| Crystal | Symmetry | System | Theory | Remark | Result |
|---|---|---|---|---|---|
| simple cubic bismuth | - | - | WC | - | density of states within about 0.2 eV of the Fermi level 0.545 states/eV per atom |
| Ti3V3C4 | P3m1 | - | LDA | doubtful | density of states within about 0.2 eV of the Fermi level 0.684 states/eV per atom; largest spin moment on one atom 0.392 μB |
| HfTi3C3N | R3m | -1.5% biaxial strain in the (0001) plane | LDA | - | density of states within about 0.2 eV of the Fermi level 0.189 states/eV per atom |
| InSb | P4/mmm | - | r2SCAN | - | density of states within about 0.2 eV of the Fermi level 0.503 states/eV per atom; mean Fermi velocity 11.15 10⁵ m/s |
| A15 Mo3Pt | Pm-3n | -2.4% uniaxial strain along [111] | PBEsol | - | density of states within about 0.2 eV of the Fermi level 0.988 states/eV per atom; energy relative to the unstrained cell 4.087 meV/atom; uniaxial stress, positive in tension -3.821 GPa |
| Co3Ti3Ge2Si | P-6 | (0001)-plane biaxial strain: +2% | r2SCAN | - | density of states within about 0.2 eV of the Fermi level 0.814 states/eV per atom; energy relative to the unstrained cell 8.827 meV/atom; mean in-plane stress, positive in tension 5.244 GPa |
| VZrSiN | R3m | - | PBEsol | - | density of states within about 0.2 eV of the Fermi level 0.625 states/eV per atom; mean Fermi velocity 3.319 10⁵ m/s |
| NbZrPb2O6 | P4mm | - | LAK | - | density of states within about 0.2 eV of the Fermi level 0.251 states/eV per atom |
| PtCu2Al3 | Fmm2 | at 4.5 GPa | MS2 | - | density of states within about 0.2 eV of the Fermi level 0.337 states/eV per atom |
| Al4Ni2CoRu | R-3m | (0001)-plane biaxial strain: +1.6% | PBE | - | density of states within about 0.2 eV of the Fermi level 0.469 states/eV per atom; spin polarisation near the Fermi level 11.13 %; largest spin moment on one atom 0.796 μB; energy relative to the unstrained cell 6.812 meV/atom; mean in-plane stress, positive in tension 5.566 GPa |
| ScBN2 | P-6m2 | in the AlBN2 lattice | SCAN | doubtful | density of states within about 0.2 eV of the Fermi level 0.087 states/eV per atom |
| Ru3Ir | Pmm2 | +4.5% biaxial strain in the (001) plane, other dimensions held | revTPSS | - | density of states within about 0.2 eV of the Fermi level 1.002 states/eV per atom |
| Mg4CuAs3 | P-6m2 | pressure: 4 GPa | PBEsol | - | density of states within about 0.2 eV of the Fermi level 0.251 states/eV per atom |
| MgZn2Se3 | Immm | - | PBE+D3 | doubtful | density of states within about 0.2 eV of the Fermi level 0.108 states/eV per atom |
| MoReSe4 | - | ultrathin sheet | r2SCAN | - | density of states within about 0.2 eV of the Fermi level 0.503 states/eV per atom |
| Cr3HfN4 | Pm-3m | - | PBEsol | not the ground state | density of states within about 0.2 eV of the Fermi level 0.492 states/eV per atom; spin polarisation near the Fermi level 45.49 %; largest spin moment on one atom 2.557 μB |